Simulation summary

AgAuBe2 (P21) by r²SCAN → formation energy 0.02 eV/atom
RbSrSb (P4/nmm) by r²SCAN+rVV10 → largest Brillouin figure n⁷p²/ρv 80.7 10⁻⁹ m² s/kg, change of the mean refractive index with pressure 1.39 10⁻³ per GPa, largest stress-optic coefficient 29.42 per TPa, largest acousto-optic figure of merit for longitudinal sound 9.60 10⁻¹⁵ s³/kg
ZnHfZrN3 (R3m) by r²SCAN → volume 12.1 Å³/atom
HoAg2Al (Fm-3m) by PBEsol, quasi-harmonic to first order → mean linear thermal expansion at 300 K by PBEsol 17.5 10⁻⁶/K, mean linear thermal expansion from 300 to 1000 K by PBEsol 18.0 10⁻⁶/K, mean Grüneisen parameter at 300 K by PBEsol 2.37, thermal pressure coefficient at 300 K by PBEsol 5.08 MPa/K